the intermediate in the aqueous cleavage of the Ge-O bond of Ge(OH)3-OGe(OH)3 (a cluster model of GeO2) by F⁻, 6 further explicit waters, etchant at 1 mol/L, associative path; at this point: adduct
functional: B3LYP-D4/C-PCM
Ge–O(leaving group) distance: 1.860 Å
new Ge–F bond length: 1.884 Å
angle of the new bond relative to the bond to the leaving group: 179 °

F⁻-assisted aqueous H₂O₂ oxidation of Si-H in the Si(SiH₃)₂F-H model cluster of silicon, 1 mol dm⁻³ preassociated etchant, 3 further water molecules treated explicitly, oxidation in more than one elementary step
functional: ωB97M-V/SMD//B3LYP-D4
remark: this method missed its lab check; no saddle was found, so a constrained structure stands in for it
ΔG‡(TS1) vs. separated reactants (Si–O formation + H transfer, 25 °C): 28.3 kJ/mol

adsorbate-free Ir(111) surface, ordered monolayer of the carboxylic acid C12H25NO2 (R-COOH → RCOO* + ½ H2, R = 11-aminoundecyl), packing density 4.49 molecules/nm², 2 per supercell
functional: r2SCAN+rVV10 on rev-vdW-DF2 geometries
remark: this kind of calculation missed its lab check; such changes were mostly too negative
Φ_coated − Φ_uncoated: -2.36 eV

Co(0001) with an adatom, reaction Co* + Hhfac(g) → Co(hfac)(g) + 0.5 H2(g) at the added Co atom (originally bonded to 3 Co), lateral cell area of 1.31 nm²
functional: r2SCAN+rVV10
remark: not checked against measurements
energy change of the overall reaction per etched atom: 1.71 eV

cubic aluminum nitride in F-43m, #216, (100) facet, 19.7 Å slab model cleaved along a stepped path, 6.18 Å by 6.18 Å cell, N atom 0.74 Å deeper than the atom nearest the vacuum
functional: r²SCAN
remark: may depend on the slab's thickness
Bader effective charge Q: -2.32 e
minimum N-Al distance: 1.78 Å

aqueous-phase oxidation of Si(OH)-Si at its Si-Si bond (corner site, H-passivated Si10 cluster, (111) model) by H₂O₂ with NH₃, 1 mol dm⁻³ preassociated etchant, 3 further water molecules treated explicitly, oxidation in more than one elementary step
functional: LC-ωPBE-D3(BJ)/SMD//B3LYP-D4
remark: this method missed its lab check; no saddle was found, so a constrained structure stands in for it
Gibbs energy of the third transition state relative to the separated reactants (Si-O forms, O-O breaks and H transfer, 25 °C): 80.9 kJ/mol

LaSi2 in I41/amd, randomly placed Si atoms on La sites, 6.2 per 100 lattice sites, or 19% of the La sites
functional: PBEsol
remark: many defects may have changed form on relaxing; not fully relaxed
typical nearest-neighbour La–La separation: 4.03 Å
typical interatomic distance from lanthanum to the closest silicon atom: 3.09 Å
typical nearest-neighbour Si–Si separation: 2.35 Å

Pt_1 on Mo(211)
functional: transition-state theory on RPBE with r2SCAN+rVV10's prefactor
remark: the same calculation in r2SCAN+rVV10 missed its lab check on barriers
site-to-site jump frequency per path along the easiest direction at 25 °C: 4.1e+06 s⁻¹
site-to-site jump frequency per path along the easiest direction at 100 °C: 5.3e+07 s⁻¹
site-to-site jump frequency per path along the easiest direction at 250 °C: 9.6e+08 s⁻¹
site-to-site jump frequency per path along the easiest direction at 400 °C: 4.8e+09 s⁻¹

HZO in Pc, #7, Pt_{Hf} center, polar orthorhombic phase, Hf and Zr in alternate (001) planes, charge +1, spin 1/2, about C1 symmetry, nucleus: Pt with 6 O at 1.92 to 2.06 Å, part of the defect, 1.92 Å from the atom with the most spin
functional: PBEsol on HSE06 geometries
remark: transition-metal guests' couplings missed their lab check; much of the isotropic part may be the PAW potential's error; the orbital term is left out, and may be large
isotropic ¹⁹⁵Pt hyperfine coupling constant A_iso: -461 MHz

bare In₀.₅Ga₀.₅As(110) surface, surface Ga atom (bonded to 3 As, and to F of the adsorbate; 0.5 Å below the adsorbate-free surface's top heavy atom) beside reacted SF6 (split into F3S (with no bond to the surface), F (on In), F (on As) and F (on Ga)), coverage 0.69 × 10¹⁴ cm⁻²
functional: r2SCAN ΔSCF on r2SCAN+rVV10 geometries
remark: its lab check passed, but had no case like this; the alloy is an ordered stand-in; other products may be lower
XPS chemical shift of Ga 2p3/2 from the substrate component: 0.10 eV
initial-state term of ΔEB(Ga 2p3/2) relative to the substrate line: -0.30 eV
final-state (screening) contribution to the Ga 2p3/2 binding energy shift from the substrate line: 0.40 eV

cubic titanium carbide in Fm-3m, #225, one I atom captured by the C monovacancy, I coordination: 6 Ti + 12 C, vacancy E_f included, I ref.: HI with H₂ evolved, C ref.: pure element
functional: RPBE on rescaled r2SCAN geometries
remark: not checked against measurements; the small cell strains the trapped impurity, raising its energy
solution energy without ZPE correction: 6.65 eV
E_sol incl. r2SCAN ZPE: 6.68 eV

4H-SiC in P63mc, Cl on C's site next to N on C's site, 4H polytype, charge -1, spin 1/2, on the hexagonal site of C and the hexagonal site of C, about C1 symmetry, nucleus: Si with 4 C at 1.88 to 1.89 Å, 2.68 Å from the atom with the most spin
functional: DD-PBE0 on HSE06 geometries
remark: rough, as it's sensitive to the k-mesh; the isotropic part lacks core polarization
²⁹Si isotropic hyperfine coupling constant: -31.0 MHz
anisotropic HF interaction constant b for ²⁹Si (defined by A∥ = a + 2b): -1.49 MHz

indium gallium oxide (amorphous, 1 In per 1 Ga), mean spectrum of 8 random O atoms, pristine, quenched model 5, 1 eV broadening, energies calibrated against the measured ZnO peak
functional: r2SCAN with half a core hole
remark: not checked against measurements; a learned potential made the glass
O K-edge XAS peak cross-section (1st of 2 peaks): 0.85 Mb
cross section at the 2nd of 2 maxima in the O K-edge NEXAFS: 0.92 Mb

SiH₃SiHSiH₃(ads) on TaSi₂(10-12) (Si-term., 7.9 CH₃/nm² preadsorbed), simulation cell of 1.53 nm² in the surface plane
functional: optB88-vdW//rev-vdW-DF2
remark: the same calculation in rev-vdW-DF2 missed its lab check on clean surfaces; the surface itself rearranges; the layer rearranges into a higher form than its reference, and a lower one may exist; an adsorbed state may be short-lived; an adsorbate has partly split; the layer has a lower arrangement that the search missed
adsorption energy relative to that on the clean surface (positive = destabilized): 1.35 eV

Si2N2O in Cmc21, N on O's site next to N on O's site, charge +2
functional: r²SCAN
Bader charge of one N atom 3.2 Å from the defect center: -2.29 e
Bader charge of one N atom 3.3 Å from the defect center: -2.29 e
average Bader charge of 2 N atoms 3.6 Å from the defect center: -2.28 e
Bader charge of one O atom 3.9 Å from the defect center: -1.63 e
average Bader charge of 2 N atoms 4.0 Å from the defect center: -2.29 e

MFM capacitor of tetragonal (P4mm) BaTiO₃ (001) with its VN(001) top and bottom electrodes shorted, 16 cation planes thick, ending in TiO2 below and BaO above, rock-salt VN strained to fit the film, abrupt single-domain model, polarized toward the top interface
functional: LDA on r2SCAN+rVV10 geometries
remark: not checked against measurements; carriers spilled into the film in r2SCAN+rVV10, so barriers and fields reflect a pinned band edge, not the interface
normal component of the electric field within the film (negative if directed against the polarisation): 0.3 MV/cm

otherwise clean GaAs(110), reaction In(CH3)2* → InCH3* + CH3* (decomposition of an adsorbed fragment; the group's CH3 moves to a surface Ga atom that is three or more bonds from its site, and its In atom bonds to a surface As atom that is two bonds from its site) at two bonded surface atoms (Ga-CH3 and As-In(CH3)2), 1.35 nm² cell
functional: r2SCAN+rVV10
remark: the saddle covers only part of the step; the surface rearranged as it relaxed
transition-state interatomic distance of the C–Ga bond made in the reaction: 2.17 Å
transition-state interatomic distance of the In–As bond made in the reaction: 2.81 Å
d(In–C) at the TS (bond cleaved): 2.38 Å
lower bound on the size of the imaginary frequency along the reaction coordinate at the TS: 250 1/cm

Ge(100)-(2×1), with one OH and one H on each dimer, and every OH on the same side of the row, band of the Ge-O stretch of O bonded to Ge and Mo (mixed with the Mo-O stretch of O bonded to Ge and Mo; one mode per cell) at the reacting site after the step O-H* + MoO2Cl2 → O-MoO2Cl* + HCl, 1.3 nm² cell
functional: r2SCAN+rVV10
remark: the product may have lower forms
average length of the stretching bonds: 1.838 Å
axial component of the bond's Cartesian interatomic force constant: 11.9 eV/Å²
contribution of the assigned motion to the band: 61 %

beta-silicon nitride, Pd_{Si} center, q = -3, S = 1/2, approximately C1 symmetry
functional: r2SCAN on HSE06 geometries
total nitrogen spin population: 0.33 electrons
total palladium spin population: 0.62 electrons
total silicon spin population: 0.05 electrons

corundum (alumina), Ag_{Al} center, charge -1, spin 1/2, about C1 symmetry, nucleus: O with 3 Al at 1.83 to 1.97 Å and 1 Ag at 2.17 Å, 2.17 Å from the atom with the most spin
functional: DD-PBE0 on HSE06 geometries
isotropic part of the ¹⁷O hyperfine tensor: -61.0 MHz
electron–nuclear dipolar coupling constant T for ¹⁷O (A∥ = A_iso + 2T): -23.0 MHz
¹⁷O nuclear quadrupole coupling e²Qq/h: 2.29 MHz
N↑ − N↓ in the atom's Voronoi cell: 0.129 electrons

fluorinated monoclinic ZrO₂(-111) surface at a F coverage of 18.0 nm⁻², ligand transfer F* + SnCl4 → Cl* + SnFCl3, which hands Cl to a top Zr atom (originally bonded to 5 F and 3 O), lateral cell area of 1.33 nm²
functional: rev-vdW-DF2//r2SCAN+rVV10
remark: not checked against measurements; the starting site has a lower form; the surface is metastable, as it has a lower form
adsorption energy of the reactant in the initial state, negative when bound: -0.40 eV
energy of reaction from the isolated reactants to the adsorbed products, without desorption: 0.34 eV

orthorhombic silicon carbodiimide nitride in Aea2, #41, Co_{Si} center
functional: r2SCAN with HSE06 band edges
remark: a further charge may be stable; this method missed its lab check
highest thermodynamically stable charge state: 1 e
lower end of the stable charge-state range: -2 e

α-cristobalite SiO2(101) with 4.9 single silanols per nm², Cl atom (in Cl2Sb; bonded to Sb; one of 2 alike) of the adsorbed product of the step O-H* + SbCl3 → O-SbCl2* + HCl, coverage 0.61 per nm²
functional: HSE06 ΔSCF on r2SCAN+rVV10 geometries
remark: its lab check passed, but had no case like this; the product may have lower forms; less sure, as electrons probably drifted into a level that the hole pulls down
Cl 2p3/2 core ionization energy (relative to the vacuum level of the surface with no adsorbate, calibrated using one experimental peak): 204.59 eV

amorphous In-Ga-Zn oxide (In:Ga:Zn = 1:4:1), Ga atom (bonded to 4 O; to 5 O without the defect; 2.97 Å from the defect) at interstitial H (charge +1; as a hydroxyl; nearest metals Ga at 2.4 Å, In at 2.8 Å, Ga at 2.8 Å, Ga at 3.0 Å and In at 3.1 Å)
functional: HSE06 on r2SCAN geometries
remark: such values missed their lab check; a learned potential made the glass; the sign means little, as η is near 1
⁷¹Ga NMR quadrupolar coupling parameter C_Q: 15.6 MHz